According to DFT (PBEsol), tetragonal Pt₂RhAl₃ (P4/mmm, #123) has an elastic stiffness c33 of 219.7 GPa, an elastic stiffness c44 of 93.22 GPa, a ν (Hill average) of 0.397, a longitudinal sound speed in the polycrystalline material of 4.841 km s⁻¹, an isotropic aggregate V_S of 2.005 km s⁻¹ and a Debye temperature derived from elastic moduli of 280.6 K.
At the HSE12s level, trigonal AgPtB (P3̄m1, #164) (uniaxial [112̄0] strain of -1%) (remark: doubtful: the cells may differ in a second way, such as a distortion that only some of them made, so their differences needn't come from the stated change) shows a density of states N(E) averaged over approximately E_F ± 0.4 eV of 0.317 states/eV per atom.
According to DFT (PBEsol), cubic Mg₃Cu₃Sb₄ (P4̄3m, #215) has a volume per atom of 23.8 Å³ per atom.
According to HSE06 hybrid DFT, trigonal TiMn₂Se₆ (P3̄m1, #164) (at 2 GPa) has a magnetic moment per atom of 0.67 Bohr magnetons per atom.